VTiSiGe in Cm was studied in DFT (PBE) (remark: doubtful: it includes the strain energy of another functional's geometry), where its energy relative to the composition-weighted average of TiVGe2 and TiVSi2 in their Pmm2 forms equals 11.98 meV per atom.